Calculated properties

Q: What does r2SCAN+rVV10 give for a freestanding ZrO$_{2}$ membrane with (001) faces and 6 cation layers, derived from the polar oIII polymorph (Pca2_1) (polar axis [001], (1×2) surface cell of 53 Å² with 2 × (OH⁻ adsorbed on the P+ surface, H⁺ on the P− surface) and 2 Dy_Zr + 1 V_O, dopants at the slab center) (remark: not checked against measurements; the doped film is only metastable)?
A: The effective coordination number averaged over Dy sites is 5.8, the average Dy–ligand distance in the first coordination shell is 2.246 angstrom, the average Bader charge on the dysprosium atoms is 2.09 e, the minimum Dy–Dy separation is 3.43 angstrom, the minimum distance r$_{min}$ from Dy to the O vacancy site is 1.97 angstrom and the average bond vector change in regions remote from the dopants is 0.15 angstrom.